compound  space group  case  method  remark  result  observed
ordered Ga1.5Al1.5BSb4  R3m, #160  -  PET-MAD-S 1.6 (machine-learned potential)  without LO-TO splitting  maximum zone-center phonon frequency (no LO-TO splitting) 574 cm-1  -
La3 S3 Se2 Te1 Tl3  Cm, #8  +1.8% shear, axes [100] and [010]  hybrid DFT (HSE06)  -  theoretical smallest valence-to-conduction band gap at the same k-point 2.522 eV; E(ε) − E(0) 0.743 meV per atom; tangential stress 0.412 GPa  -
Au1 B1 O2  C2/c, #15  -  DFT (LDA)  doubtful: it includes the strain energy of another functional's geometry  E_f -1.51 eV per atom  -
antiperovskite Co3MgC  -  -  hybrid DFT (HSE06)  doubtful  lowest ω_opt(Γ) (< 0 if imaginary) 160.4 cm-1  -
orthorhombic SnS  Pnma, #62  -2.25% axial strain in the [010] direction  LDA (VWN)  -  theoretical smallest valence-to-conduction band gap at the same k-point 1.126 eV  unstrained SnS (orthorhombic, Pnma): smallest direct gap = 1.3 eV (approximate)
ordered Cs0.5K0.5Li2As0.5P0.5  Pmm2, #25  -  DFT (r2SCAN)  -  lowest ω_opt(Γ) (< 0 if imaginary) 48.86 cm-1  -
K3RbF8  Immm  -  hybrid DFT (HSE06)  -  mean atomic volume 17.9 Å³ per atom  -
ordered Mg0.5Hg0.25Zn0.25Te  Pmm2, #25  -  DFT-PBEsol  doubtful  ε_s 11.9  -